First-principles data

KFeF4 (Pm) by DFT (PBE) → formation enthalpy -2.41 eV atom⁻¹
ScBeCH (R-3m) by DFT (PBEsol) → formation enthalpy -0.54 eV atom⁻¹